Calculated properties

C in Si(001) exposed to Bi at Δμ_Bi = −0.2 eV was studied in r2SCAN, where its surface energy equals 0.701 J/m², its clearing potential equals -0.993 eV, its distance to a phase boundary equals 0.60 eV and its segregation energy equals 0.100 eV.

Within r2SCAN, with faces that a learned potential relaxed and DFT didn't, rutile iron(II) fluoride (space group P4$_2$/mnm, tetragonal) is found to have a formation energy of a 5 nm particle, from slabs that a learned potential relaxed and DFT didn't of -2.300 eV per atom.

Within r2SCAN+rVV10, a (0001) slab of BiLiO$_2$ (space group P$\bar{3}$m1, trigonal) is found to have a semilocal ionisation energy of 6.32 eV and a semilocal electron affinity of 4.79 eV.

Within PBE (216 sites), NV⁻ in diamond with cap Ge at (−1.5, +0.1, 0)% strain is found to have a zero-field splitting D of 2233 MHz and a contact coupling a of ¹³C at C1 of 132 MHz.